compound	symmetry	system	functional	remark	result
B20 PtAl	-	-	TPSS	-	DOS within ~0.2 eV of E_F 0.210 states/eV per atom
TaWMoP3	#146	-	PBEsol+SOC	-	DOS within ~0.2 eV of E_F 0.492 states/eV per atom
TiMoCu	#129	-	vdW-DF2	-	DOS within ~0.2 eV of E_F 0.592 states/eV per atom
TiTaHfRu3	P3m1	-	r2SCAN+SOC	-	DOS within ~0.2 eV of E_F 0.565 states/eV per atom
CaNi2AgZn2	#164	-	DFT-HSE06	-	DOS within ~0.2 eV of E_F 0.364 states/eV per atom; VRH shear modulus G 26.72 GPa; Young's modulus (Voigt–Reuss–Hill average) 70.85 GPa; C11 133.9 GPa; C12 74.43 GPa; C13 46.70 GPa
Au2AgSn	#119	-	DFT-PBEsol	-	DOS within ~0.2 eV of E_F 0.264 states/eV per atom; mean Fermi speed 9.541 10⁵ m/s; VRH shear modulus G 18.62 GPa; Young's modulus (Voigt–Reuss–Hill average) 53.07 GPa; C11 139.5 GPa; C12 108.6 GPa
V6CoSe2	P-62m	on the lattice of Ti6CoSe2	SCAN	doubtful	DOS within ~0.2 eV of E_F 0.782 states/eV per atom; spin polarization ratio near the Fermi energy -4.49 %; maximum spin magnetic moment on a single atom 1.840 Bohr magnetons
Au4CuIn	#156	-	PBEsol+D3(BJ)	-	DOS within ~0.2 eV of E_F 0.273 states/eV per atom
ilmenite CoVO3	#148	-	SCAN+rVV10	-	DOS within ~0.2 eV of E_F 0.844 states/eV per atom; spin polarization ratio near the Fermi energy -17.40 %; maximum spin magnetic moment on a single atom 1.624 Bohr magnetons
Co2Zn2Ge	#164	-1.6% uniaxial strain along [11-20]	DFT-PBEsol	-	DOS within ~0.2 eV of E_F 0.618 states/eV per atom; elastic strain energy 1.832 meV per atom; σ_uniaxial (tensile > 0) -2.697 GPa
ordered AuBr1.5Cl0.5	#6	-	rVV10	-	DOS within ~0.2 eV of E_F 0.716 states/eV per atom
ZrTa2W	#123	-	DFT-PBEsol	-	DOS within ~0.2 eV of E_F 1.288 states/eV per atom; mean Fermi speed 4.057 10⁵ m/s; VRH shear modulus G 33.80 GPa; Young's modulus (Voigt–Reuss–Hill average) 95.28 GPa; C11 261.5 GPa; C12 156.3 GPa
Ni2CuGa	#139	-	DFT-HSE06	-	DOS within ~0.2 eV of E_F 0.221 states/eV per atom; mean Fermi speed 10.16 10⁵ m/s
MnCu2Ga	#123	-	r2SCAN-L	not the ground state	DOS within ~0.2 eV of E_F 0.654 states/eV per atom; mean Fermi speed 4.343 10⁵ m/s; spin polarization ratio near the Fermi energy -36.18 %; maximum spin magnetic moment on a single atom 3.360 Bohr magnetons
Nb2TiSiC4	P3m1	+2.4% uniaxial strain along [11-20]	DFT-HSE06	-	DOS within ~0.2 eV of E_F 0.217 states/eV per atom; elastic strain energy 3.004 meV per atom; σ_uniaxial (tensile > 0) 3.165 GPa
YNi4Ge	#65	-	AM05	-	DOS within ~0.2 eV of E_F 0.664 states/eV per atom
B2 CoGa	Pm-3m	-	DFT-HSE06	-	DOS within ~0.2 eV of E_F 0.270 states/eV per atom; mean Fermi speed 3.712 10⁵ m/s
Ag2La2ON3	#6	-	LDA+U	-	DOS within ~0.2 eV of E_F 0.519 states/eV per atom
YCuInGa4	#123	-	DFT (LDA)	-	DOS within ~0.2 eV of E_F 0.395 states/eV per atom
PtSi4C4Sn	#156	+1% biaxial strain in the (11-20) plane	DFT-PBEsol	-	DOS within ~0.2 eV of E_F 0.155 states/eV per atom; elastic strain energy 3.017 meV per atom; mean in-plane stress σ_∥ (positive = tensile) 3.943 GPa
AgCuHgPbTe4	I-4	on the lattice of AgCuHgGeTe4	DFT-HSE06	-	DOS within ~0.2 eV of E_F 0.063 states/eV per atom
Zr2Se	P63/mmc	+1.5% biaxial strain in the (11-20) plane	GFN1-xTB (tight binding)	doubtful: it relaxed to a cell whose proportions differ from the given one's by over 8%	DOS within ~0.2 eV of E_F 4.251 states/eV per atom; elastic strain energy 4.766 meV per atom; mean in-plane stress σ_∥ (positive = tensile) 1.098 GPa
MoVSi2	P2/m	on the lattice of TiVSi2	DFT-PBEsol	-	DOS within ~0.2 eV of E_F 0.757 states/eV per atom; mean Fermi speed 4.900 10⁵ m/s
Ag4CuGaAs	P4/mmm	on the lattice of Pd4CuGaAs	optB88-vdW	-	DOS within ~0.2 eV of E_F 0.298 states/eV per atom
PdAg	#187	-	DFT-HSE06	-	DOS within ~0.2 eV of E_F 0.355 states/eV per atom; mean Fermi speed 7.740 10⁵ m/s
Ru2PtCuAl2	C2	-	HSE03+SOC	-	DOS within ~0.2 eV of E_F 0.388 states/eV per atom
CaFe2Si2	I4/mmm	+2% uniaxial strain along [100]	HSE12	-	DOS within ~0.2 eV of E_F 0.297 states/eV per atom; spin polarization ratio near the Fermi energy -21.44 %; maximum spin magnetic moment on a single atom 3.215 Bohr magnetons
PdRhIn2	#225	-	DFT-r2SCAN	-	DOS within ~0.2 eV of E_F 0.496 states/eV per atom; mean Fermi speed 7.009 10⁵ m/s; VRH shear modulus G 28.89 GPa; Young's modulus (Voigt–Reuss–Hill average) 81.51 GPa; C11 160.1 GPa; C12 148.6 GPa
CuGaW2O6	#146	-0.8% biaxial strain in the (0001) plane	r2SCAN+SOC	-	DOS within ~0.2 eV of E_F 0.499 states/eV per atom; elastic strain energy 1.268 meV per atom; mean in-plane stress σ_∥ (positive = tensile) -2.583 GPa
Sr2Ir2AlSi	#99	-4.5% biaxial strain in the (001) plane	DFT-r2SCAN	-	DOS within ~0.2 eV of E_F 0.681 states/eV per atom; elastic strain energy 51.63 meV per atom; mean in-plane stress σ_∥ (positive = tensile) -6.894 GPa
Ba2Zn4Bi3P	#21	-1.5% biaxial strain in the (001) plane	r2SCAN+SOC	doubtful	DOS within ~0.2 eV of E_F 0.272 states/eV per atom; elastic strain energy 3.375 meV per atom
Ir3Zn	P4/mmm	-	SCAN	-	DOS within ~0.2 eV of E_F 0.574 states/eV per atom; mean Fermi speed 5.752 10⁵ m/s